DFT results

HSE06@PBE predicts that CdZn5O6 [P3m1] (+1% biaxial strain in the (0001) plane) has a theoretical smallest valence-to-conduction band gap at the same k-point of 1.730 eV.
GLLB-SC gives AsTaO4 [Cmmm] (pressurized to 3 GPa) a theoretical smallest valence-to-conduction band gap at the same k-point of 2.014 eV.
HSE06@PBE gives zirconium orthosilicate [R-3m] (pressurized to 4 GPa) a theoretical smallest valence-to-conduction band gap at the same k-point of 5.321 eV.
DFT (LDA) predicts that Al3BN4 [Cmc21] has a theoretical smallest valence-to-conduction band gap at the same k-point of 3.898 eV.